DFT results

A Ti_Co center in face-centered cubic cobalt was studied in RPBE (remark: this method missed its lab check), where its isotropic principal value of the elastic dipole (positive if it expands the crystal) equals 4.5 eV.
a free-standing (-111) film of 5 cation layers cut from monoclinic (P21/c) ZrO2 (with 1 × (3 O replaced by 2 N) on each face per 44 Å² cell) was studied in one-shot HSE06 on r2SCAN+rVV10 orbitals and geometries (remark: not checked against measurements; the k-mesh can miss a band edge), where its electron affinity (from the bulk band edge, mean of both faces) equals 1.68 eV.
The Cl_O-Li_Ga complex in β-gallium oxide (space group C2/m) (most stable configuration of each charge state) was studied in r2SCAN meta-GGA (remark: not checked against measurements), where its relaxation volume (charge 0) equals 9.1 Å³.
polar orthorhombic Hf0.5Zr0.5O2 (space group 29) with a cation-site Si fraction of 9.38% (cell and ions relaxed to zero stress, single Zr15Hf14Si3O64 SQS cell) was studied in r2SCAN+rVV10, where its effective coordination number of Si equals 4.8, its mean bond length of Si equals 1.752 Å, its effective coordination number of Hf equals 6.3, its mean bond length of Hf equals 2.110 Å, its effective coordination number of Zr equals 6.4 and its mean bond length of Zr equals 2.131 Å.
A C_Sn center in tetragonal rutile tin dioxide (uncharged, C shifted off its lattice site, akin to an interstitial next to a vacancy, 1E20 defects per cm³) was studied in PBEsol (partly with r2SCAN force constants) + T-matrix and Boltzmann transport (remark: the same calculation in r2SCAN missed its lab check), where its mean phonon-defect scattering rate from the force-constant change alone (1.5 THz) equals 11 ns⁻¹, its mean phonon-defect scattering rate from the force-constant change alone (2 THz) equals 57 ns⁻¹, its mean phonon-defect scattering rate from the force-constant change alone (3 THz) equals 150 ns⁻¹, its mean phonon-defect scattering rate from the force-constant change alone (4 THz) equals 170 ns⁻¹, its mean phonon-defect scattering rate from the force-constant change alone (6 THz) equals 160 ns⁻¹ and its mean phonon-defect scattering rate from the force-constant change alone (8 THz) equals 140 ns⁻¹.
Within r2SCAN meta-GGA, the 36 Zn atoms in amorphous In-Ga-Zn oxide (In:Ga:Zn = 1:1:2) (defect-free, quenched sample 1) (remark: such values missed their lab check; a learned potential made the glass) is found to have a mean size of the quadrupole coupling C_Q of ⁶⁷Zn (over all) of 22.9 MHz, a mean size of the quadrupole coupling C_Q of ⁶⁷Zn (over the 30 bonded to 4 O) of 21.6 MHz and a mean size of the quadrupole coupling C_Q of ⁶⁷Zn (over the 4 bonded to 5 O) of 19.7 MHz.
the gas-phase dissociative ionization e⁻ + GaMe2(StBu) → GaMe2 + StBu⁺ (rearranged) + 2 e⁻ was studied in PBE0-D3(BJ)//ωB97X-D3(BJ) (remark: not checked against measurements), where its thermochemical threshold energy at 0 K equals 9.85 eV.
A surface Mo atom (bonded to 3 N; 2.2 Å below the surface's top heavy atom; one of 16 alike) of pristine (001) facet of β-phase Mo2N was studied in r2SCAN on r2SCAN+rVV10 geometries, where its Bader charge of Mo (ground state) equals 0.72 e, its Bader charge of Mo (with the core hole, counting its charge) equals 0.28 e and its range of the initial-state Mo 3d5/2 shifts over the like atoms (highest less lowest) equals 0.18 eV.
Within LAK ΔSCF on r2SCAN geometries, a Ga atom (with a share of the trapped electrons; neighbours O at 1.86, 1.86 and 2.10 Å; nearest metal Ga at 2.38 Å; 2.36 Å from the defect) at interstitial H (charge -1; as a hydroxyl; nearest metals Ga at 2.4 Å, Ga at 2.4 Å, Ga at 2.5 Å, Ga at 2.5 Å and Ga at 2.6 Å) in amorphous gallium zinc oxide with an atomic Ga:Zn ratio of 2:1 (remark: not checked against measurements; a learned potential made the glass; metals trap two of the electrons, and in HSE06 such forms are almost never as stable as charge +1; without the cell's charged background, about 0.2 eV higher per unit of positive charge) is found to have a core-level Ga 2p binding-energy shift (relative to its element's mean in the defect-free film) of -0.20 eV.
Within r2SCAN meta-GGA, 4H-SiC (P63mc) with a substitutional B concentration of 1.3×10²¹/cm³ (2.78% of Si lattice sites) (r2SCAN cell dimensions of the dopant-free crystal, periodic neutral dopants, h site 4-fold coordinated by C, local point group 3m, spin-orbit effects excluded) (remark: not checked against measurements; another form is close in energy, and other methods may prefer it) is found to have a Fermi level below the valence band edge (undoped host with as many holes in jellium) of 0.196 eV.
the CCHCCO adsorbate on Ru(10-15) was studied in rev-vdW-DF2, where its shortest bond from adsorbate C to surface Ru equals 1.99 Å, its shortest bond from adsorbate O to surface Ru equals 2.13 Å, its longest C-C bond length within the adsorbate equals 1.44 Å, its C-H bond length within the adsorbate equals 1.10 Å and its C-O bond length within the adsorbate equals 1.29 Å.
Within rev-vdW-DF2, Al(Me-amd)(CH3)2 adsorbed on Rh(111) (Me-amd: N,N'-dimethylacetamidinate) (remark: some starts fell apart, so it may be short-lived) is found to have a shortest bond from adsorbate Al to surface Rh of 2.44 Å, a shortest bond from adsorbate C to surface Rh of 2.18 Å, a shortest bond from adsorbate N to surface Rh of 2.08 Å, a longest Al-C bond length within the adsorbate of 2.29 Å, a Al-N bond length within the adsorbate of 2.03 Å and a longest C-N bond length within the adsorbate of 1.48 Å.
Al(CH3CH(CH2)CH3)* → Al* + CH3CH(CH2)CH3* on Al/Sc-terminated Al3Sc(111) was studied in harmonic transition-state theory on RPBE//rev-vdW-DF2, where its log10 of the forward rate constant in s⁻¹ (200 °C) equals -0.8, its log10 of the forward rate constant in s⁻¹ (300 °C) equals 1.6, its log10 of the forward rate constant in s⁻¹ (400 °C) equals 3.3 and its log10 of the backward rate constant in s⁻¹ (300 °C, per site at unit coverages) equals 7.1.
Within DFT (PBEsol), the bcc Mo(110) / 7.2 N atoms per nm² / hcp Ru(0001) junction (written bottom/top, 14:15 surface unit cells matched, mismatch strain up to 1.4%, each crystal twisted by 11° from the previous one (close-packed rows)) (remark: the same calculation in r2SCAN missed its lab check; an idealized interface; the parted faces rebuild) is found to have a work of separation (at the weakest cut) of 4.34 J/m².
Within r2SCAN+rVV10, t-phase ZrO2 (space group P42/nmc) with 6.25 cation% Ce (ε_xx = ε_yy = +1% referred to the polar phase's (001) plane, this phase's own lowest-energy orientation, one SQS realization, Zr30Ce2O64) (remark: not checked against measurements) is found to have a mean optical permittivity of 5.18.
gaseous Ru(iPrCp) (name: (isopropylcyclopentadienyl)ruthenium) was studied in ωB97M-V//ωB97X-D3(BJ), where its electronic energy of the quartet relative to the doublet equals 0.29 eV.
Within r2SCAN-D4//ωB97X-D3(BJ), the gas-phase dissociation SnMeCl2 → SnCl2 + CH3 (remark: not checked against measurements) is found to have a bond dissociation energy at 0 K of 0.91 eV.
the reactant complex of the gas-phase protolysis Ir(EtCp)(cod) + HCOOH → Ir(HCOO)(cod) + EtCpH (singlet; EtCpH: 1-ethylcyclopentadiene, cod: 1,5-cyclooctadiene) was studied in ωB97X-D3(BJ), where its Ir-C distance (bond that the reaction breaks) equals 2.19 Å, its Ir-C Mayer bond order (bond that the reaction breaks) equals 1.99, its H-O distance (bond that the reaction breaks) equals 0.99 Å, its H-O Mayer bond order (bond that the reaction breaks) equals 0.85, its Ir-O distance (bond that the reaction forms) equals 3.51 Å and its Ir-O Mayer bond order (bond that the reaction forms) equals 0.00.
Within B2GP-PLYP-D3(BJ)//ωB97X-D3(BJ), the reaction Mo(PF3)3(g) + e⁻ → Mo(PF3)2⁺(g) + PF3(g) + 2e⁻ (remark: not checked against measurements; a ground state's spin is unsure) is found to have a thermochemical threshold energy at 0 K of 9.88 eV.
An In atom (bonded to 5 O and 1 H; to 5 O without the defect; 1.90 Å from the defect) at interstitial H (charge -1; as H on metal; nearest metals Zn at 1.7 Å, In at 1.9 Å, In at 2.9 Å, Zn at 3.1 Å and In at 3.5 Å) in amorphous 5:1:3 indium-gallium-zinc oxide was studied in r2SCAN meta-GGA (remark: not checked against measurements; a learned potential made the glass; usually not the lowest form at this charge; includes a lasting rearrangement of the glass; without the cell's charged background, about 0.2 eV higher per unit of positive charge; with the core hole its sign may differ), where its initial-state In 1s binding-energy shift (relative to its element's mean in the defect-free film) equals 0.31 eV and its initial-state In 1s binding-energy shift (relative to the same atom without the defect) equals 0.63 eV.
Within rev-vdW-DF2//r2SCAN+rVV10, (2,4-dimethylpentadienyl)(ethylcyclopentadienyl)ruthenium adsorbed on β-Si3N4(0001) with 6.0 F and 6.0 NH per nm² (intact molecule, surface coverage 0.67 nm^-2) (remark: not checked against measurements) is found to have an adsorption energy (negative if bound) of -0.54 eV.
The band of the antisymmetric C-H stretch of CH3 bonded to C (6 modes per cell) at the reacting site after the step N-H* + Hf(NEtMe)4 → N-Hf(NEtMe)3* + HNEtMe on AlN(10-10) passivated with one NH2 group on every outermost Al and one H atom on every outermost N (in-plane cell area of 0.9 nm²) was studied in rev-vdW-DF2 (remark: the product may have lower forms), where its harmonic wavenumber (intensity-weighted mean) equals 3010 cm-1.
Within RPBE//rev-vdW-DF2, CHC overlayer on CoSi(100) with both Co and Si exposed (in-plane cell area 1.17 nm²) (remark: not checked against measurements; the surface itself rearranges) is found to have a mean formation energy per adsorbate (6.0 per nm², against CH4(g) and H2(g)) of 3.93 eV, a mean formation energy per adsorbate (6.8 per nm², against CH4(g) and H2(g)) of 4.03 eV, a mean formation energy per adsorbate (7.7 per nm², against CH4(g) and H2(g)) of 4.18 eV, a mean formation energy per adsorbate (9.4 per nm², against CH4(g) and H2(g)) of 4.41 eV and a mean formation energy per adsorbate (10.2 per nm², against CH4(g) and H2(g)) of 4.47 eV.
SiCH3 adsorbed on Si-terminated tetragonal MoSi2(112) precovered with 14.5 O per nm² (1.24 nm² cell) was studied in rev-vdW-DF2 (remark: the surface itself rearranges; the layer rearranges into a higher form than its reference, and a lower one may exist; the layer has a lower arrangement that the search missed; may include a further rebuilding of the surface), where its net Bader charge on the adsorbate equals 0.09 e, its work function change on adsorption equals -0.73 eV and its highest harmonic wavenumber of the adsorbate equals 3073 cm-1.